Simulation summary

* orthorhombic Pd2Ni2La3Ge4 [Immm]: r²SCAN absorptive part ε_2 of the interband dielectric function averaged from 800 to 2500 nm 30